{"compound": "SrPd2In", "space_group": "No. 166", "system": "neutral native Sr interstitial, calculated in a cell of 32 atoms", "method": "r2SCAN", "largest displacement magnitude among host-lattice atoms [Å]": 1.373}
{"compound": "RaMnTeO6", "space_group": "No. 149", "system": "neutral native Te interstitial, calculated in a cell of 27 atoms", "method": "r2SCAN", "largest displacement magnitude among host-lattice atoms [Å]": 0.332}
{"compound": "Cd6SnO8", "space_group": "Fm-3m", "system": "neutral H interstitial, 30-atom cell", "method": "r2SCAN", "largest displacement magnitude among host-lattice atoms [Å]": 0.541}
{"compound": "ScCu9Al2", "space_group": "No. 12", "system": "neutral O interstitial defect, calculated in a cell of 36 atoms", "method": "r2SCAN", "largest displacement magnitude among host-lattice atoms [Å]": 0.792}
{"compound": "K2IrF6", "space_group": "No. 164", "system": "neutral He interstitial defect, calculated in a cell of 27 atoms", "method": "r2SCAN", "largest displacement magnitude among host-lattice atoms [Å]": 0.225}
{"compound": "WAlN2", "space_group": "No. 156", "system": "neutral native N interstitial, calculated in a cell of 32 atoms", "method": "r2SCAN", "largest displacement magnitude among host-lattice atoms [Å]": 0.881}
{"compound": "CsAcSSe", "space_group": "No. 160", "system": "neutral Cu interstitial defect, calculated in a cell of 28 atoms", "method": "r2SCAN", "largest displacement magnitude among host-lattice atoms [Å]": 0.281}
{"compound": "Pd12NiSn3", "space_group": "No. 123", "system": "neutral N interstitial defect, calculated in a cell of 32 atoms", "method": "r2SCAN", "largest displacement magnitude among host-lattice atoms [Å]": 0.236}
{"compound": "Ti2WGe2", "space_group": "No. 127", "system": "neutral N interstitial defect, calculated in a cell of 30 atoms", "method": "r2SCAN", "largest displacement magnitude among host-lattice atoms [Å]": 0.158}
{"compound": "Sr2AuSb", "space_group": "No. 123", "system": "neutral native Au interstitial, calculated in a cell of 32 atoms", "method": "r2SCAN", "largest displacement magnitude among host-lattice atoms [Å]": 1.915}
{"compound": "La3Pd", "space_group": "No. 63", "system": "neutral La vacancy (15-fold site), calculated in a cell of 24 atoms", "method": "r2SCAN", "largest displacement magnitude among host-lattice atoms [Å]": 0.226}
{"compound": "Ga2Al2BAs5", "space_group": "Cm", "system": "neutral Al-on-As antisite (site 4 of 5), 30-atom cell", "method": "r2SCAN", "largest displacement magnitude among host-lattice atoms [Å]": 0.196}
{"compound": "CdZn5S6", "space_group": "R3", "system": "neutral Li interstitial, 24-atom cell", "method": "r2SCAN", "largest displacement magnitude among host-lattice atoms [Å]": 0.214}
{"compound": "FrNa2P", "space_group": "No. 59", "system": "neutral native Na interstitial, calculated in a cell of 32 atoms", "method": "r2SCAN", "largest displacement magnitude among host-lattice atoms [Å]": 0.840}
{"compound": "SrRuAlO6", "space_group": "No. 149", "system": "neutral native Sr interstitial, calculated in a cell of 27 atoms", "method": "r2SCAN", "largest displacement magnitude among host-lattice atoms [Å]": 0.469}
{"compound": "Y2Pt8P", "space_group": "No. 8", "system": "neutral O interstitial defect, calculated in a cell of 33 atoms", "method": "r2SCAN", "largest displacement magnitude among host-lattice atoms [Å]": 0.353}
{"compound": "Sr3MgCu3", "space_group": "No. 11", "system": "neutral Cu vacancy (9-fold site), calculated in a cell of 28 atoms", "method": "r2SCAN", "largest displacement magnitude among host-lattice atoms [Å]": 0.732}
{"compound": "HgZn2Te3", "space_group": "No. 5", "system": "neutral H interstitial defect, calculated in a cell of 24 atoms", "method": "r2SCAN", "largest displacement magnitude among host-lattice atoms [Å]": 0.485}
{"compound": "Ca2MgGa3Al4", "space_group": "No. 115", "system": "neutral B interstitial defect, calculated in a cell of 30 atoms", "method": "r2SCAN", "largest displacement magnitude among host-lattice atoms [Å]": 0.760}
{"compound": "Zr3RhGa5", "space_group": "No. 157", "system": "neutral native Rh interstitial, calculated in a cell of 27 atoms", "method": "r2SCAN", "remark": "doubtful: the result may have an error that comes from the set-up or the analysis", "largest displacement magnitude among host-lattice atoms [Å]": 2.158}
{"compound": "Sc2Ir5P2", "space_group": "No. 123", "system": "neutral Ir vacancy (12-fold site), calculated in a cell of 36 atoms", "method": "r2SCAN", "largest displacement magnitude among host-lattice atoms [Å]": 0.212}
{"compound": "AuCu5Sn4", "space_group": "No. 1", "system": "neutral native Cu interstitial, calculated in a cell of 30 atoms", "method": "r2SCAN", "largest displacement magnitude among host-lattice atoms [Å]": 1.908}
{"compound": "CuCrO2", "space_group": "No. 12", "system": "neutral H interstitial defect, calculated in a cell of 32 atoms", "method": "PBEsol", "largest displacement magnitude among host-lattice atoms [Å]": 0.045}
{"compound": "Ti4SnN2O", "space_group": "P-6m2", "system": "neutral N interstitial, 32-atom cell", "method": "r2SCAN", "largest displacement magnitude among host-lattice atoms [Å]": 0.245}
{"compound": "BaPtBiO6", "space_group": "No. 149", "system": "neutral H interstitial defect, calculated in a cell of 27 atoms", "method": "r2SCAN", "largest displacement magnitude among host-lattice atoms [Å]": 0.224}
{"compound": "KNaTiF6", "space_group": "No. 149", "system": "neutral Cu interstitial defect, calculated in a cell of 27 atoms", "method": "r2SCAN", "largest displacement magnitude among host-lattice atoms [Å]": 0.262}
{"compound": "Pd2SbTe3", "space_group": "No. 147", "system": "neutral native Te interstitial, calculated in a cell of 36 atoms", "method": "r2SCAN", "largest displacement magnitude among host-lattice atoms [Å]": 2.365}
{"compound": "Mn2BiTe", "space_group": "No. 187", "system": "neutral H interstitial defect, calculated in a cell of 32 atoms", "method": "PBEsol", "largest displacement magnitude among host-lattice atoms [Å]": 0.200}
{"compound": "RhCu7", "space_group": "No. 225", "system": "neutral C interstitial defect, calculated in a cell of 32 atoms", "method": "r2SCAN", "largest displacement magnitude among host-lattice atoms [Å]": 0.117}
{"compound": "MnVP2O8F2", "space_group": "No. 2", "system": "neutral O vacancy (site 2 of 4), calculated in a cell of 28 atoms", "method": "HSE06", "largest displacement magnitude among host-lattice atoms [Å]": 1.369}
{"compound": "Sc5CO5", "space_group": "No. 12", "system": "neutral native Sc interstitial, calculated in a cell of 33 atoms", "method": "r2SCAN", "largest displacement magnitude among host-lattice atoms [Å]": 0.165}
{"compound": "CsCu2Cl2I", "space_group": "P21/m", "system": "neutral I interstitial, 24-atom cell", "method": "r2SCAN", "largest displacement magnitude among host-lattice atoms [Å]": 1.162}